With PBEsol+D3(BJ), we obtain for AlGa2S3 [No. 8] an electron band mass of 0.34 m_e.

Calculations on Sc6GaN7 [C2/m] with DFT (r2SCAN) yield a unit-cell edge length a of 10.44 Å, a b of 3.158 Å and a unit-cell edge length c of 9.495 Å.

With DFT-LDA, we obtain for a Ti atom occupying a Zr lattice site (Ti_Zr) (site 3 of 3) in Zr10Ga6C [No. 162] (10% Ti doping) a density of states within about 0.4 eV of the Fermi energy of 0.855 states/eV per atom.

With SCAN0, we obtain for InGa5Al2Sb8 [No. 1] a calculated max. energy gap near EF of 1.228 eV and a calculated gap between the highest occupied and lowest unoccupied levels of 1.228 eV.

With DFT (PBEsol), we obtain for Be3ZnTeS3 [No. 160] a static dielectric constant of 8.7.

Calculations on a Cu atom occupying a Ge lattice site (Cu_Ge) in MnGaGe [No. 129] (sublattice concentration 1/8) with rVV10 (remark: doubtful) yield a net spin magnetisation per cell of 14.63 Bohr magnetons.

Calculations on a Cd atom occupying a Mg lattice site (Cd_Mg) in MgY4Ga3 [No. 123] (sublattice concentration 1/4) with DFT (PBEsol) yield a density of states within about 0.4 eV of the Fermi energy of 0.556 states/eV per atom.

With DFT (PBEsol), we obtain for a (001) slab of Rh4InSn6 [No. 121] (d_slab = 14.5 Å) (remark: doubtful) a density of states within about 0.2 eV of the Fermi energy of 0.379 states/eV per atom.

With DFT (r2SCAN), we obtain for Ca2Al3Se6 [C2/m] a mean atomic volume of 23.2 Å³ per atom.

With DFT-LDA, we obtain for Ti3AlN [Cmcm] (remark: doubtful: it includes the strain energy of another functional's geometry) an E_form of -1.16 eV/atom.

With DFT (PBEsol), we obtain for Ta6Cr5Mn [No. 71] a ΘD (elastic) of 342.2 K.

Calculations on Pb substituting for Cu (site 1 of 2) in Cu3SbS4 [Pmn21] (1 in 12) with BEEF-vdW yield a density of states within about 0.4 eV of the Fermi energy of 0.385 states/eV per atom.

With HISS, we obtain for a P atom occupying a B lattice site (P_B) (3-fold site) in TaMn2B4 [No. 71] (sublattice concentration 1/20) a density of states within about 0.4 eV of the Fermi energy of 0.190 states/eV per atom, a DOS spin polarization near EF of 5.04 %, a net spin magnetisation per cell of 29.18 Bohr magnetons and a maximum spin magnetic moment on a single atom of 3.232 Bohr magnetons.

With hybrid DFT (HSE06), we obtain for K2N2F [No. 12] a calculated energy band gap of 0.00 eV.

Calculations on Y2Pd3RhGe4 [No. 21] with r²SCAN-L yield a density of states within about 0.4 eV of the Fermi energy of 0.508 states/eV per atom.

Calculations on a (100) slab of BaI4 [No. 2] (d_slab = 11.5 Å) with r²SCAN+D3(BJ)-ATM yield an electron affinity (EA) of 4.51 eV.